DFT (r2SCAN) run on HZO in Pc, monoclinic, substitutional N impurity at the O site (NO), O position, neighbour shell 2 Hf + 2 Zr averaging 2.19 Å, spin moment 0 μB at q = +5, 1 μB at q = +4, metastable at q = +5 (remark: it has rearranged away from the named sites; one charge is never the lowest (negative U); an unsure charge correction; one charge would lose its carrier to a band; a lower structure may be missing; such values missed their lab check) finished: accepting-mode phonon energy ħΩ for charge state +5, along the +5/+4 configuration coordinate = 27 meV, relaxation energy in charge state +4, from the equilibrium geometry of charge state +5 = 1.15 eV, Huang–Rhys factor S for relaxation in charge state +4 from the geometry of charge state +5 = 30, accepting-mode phonon energy ħΩ for charge state +4, along the +5/+4 configuration coordinate = 33 meV, full width at half maximum of the emission band at 0 K for electron capture at charge +5 = 0.55 eV
DD-r2SCAN run on rutile (titanium dioxide), substitutional Ga impurity at the Ti site (GaTi), spin state with total moment 1 μB for defect charge 0 and 0 μB for defect charge -1 (remark: depends on the cell's size; such values missed their lab check) finished: accepting-mode phonon energy ħΩ for charge state 0, along the 0/-1 configuration coordinate = 28 meV, relaxation energy in charge state -1, from the equilibrium geometry of charge state 0 = 1.40 eV, Huang–Rhys factor S for relaxation in charge state -1 from the geometry of charge state 0 = 40, accepting-mode phonon energy ħΩ for charge state -1, along the 0/-1 configuration coordinate = 31 meV, full width at half maximum of the emission band at 0 K for electron capture at charge 0 = 0.54 eV
DFT (r2SCAN) run on MgO in Fm-3m, N on O's site, net spin 2 μB at charge +1 and 1 μB at charge 0 (remark: such values missed their lab check) finished: accepting-mode phonon energy ħΩ for charge state +1, along the +1/0 configuration coordinate = 52 meV, relaxation energy in charge state 0, from the equilibrium geometry of charge state +1 = 1.04 eV, Huang–Rhys factor S for relaxation in charge state 0 from the geometry of charge state +1 = 15, accepting-mode phonon energy ħΩ for charge state 0, along the +1/0 configuration coordinate = 60 meV, full width at half maximum of the emission band at 0 K for electron capture at charge +1 = 0.65 eV
DFT (r2SCAN) run on hafnium silicate in I41/amd, tetragonal, substitutional Cu impurity at the Hf site (CuHf), spin state with total moment 4 μB for defect charge +1 and 3 μB for defect charge 0 (remark: the same atoms are lower as another defect; the spin is unsure; one charge would lose its carrier to a band; such values missed their lab check) finished: accepting-mode phonon energy ħΩ for charge state +1, along the +1/0 configuration coordinate = 27 meV, relaxation energy in charge state 0, from the equilibrium geometry of charge state +1 = 0.36 eV, Huang–Rhys factor S for relaxation in charge state 0 from the geometry of charge state +1 = 4.9, accepting-mode phonon energy ħΩ for charge state 0, along the +1/0 configuration coordinate = 34 meV, full width at half maximum of the emission band at 0 K for electron capture at charge +1 = 0.42 eV
hybrid DFT (HSE06) run on rutile tin dioxide, substitutional Ca impurity at the Sn site (CaSn), total magnetic moment 2 μB for q = +2 and 3 μB for q = +1, metastable configuration at q = +2 (remark: may be a broken-symmetry spin state; the spin is unsure; one charge would lose its carrier to a band; such values missed their lab check) finished: accepting-mode phonon energy ħΩ for charge state +2, along the +2/+1 configuration coordinate = 26 meV, relaxation energy in charge state +1, from the equilibrium geometry of charge state +2 = 1.08 eV, Huang–Rhys factor S for relaxation in charge state +1 from the geometry of charge state +2 = 29, accepting-mode phonon energy ħΩ for charge state +1, along the +2/+1 configuration coordinate = 31 meV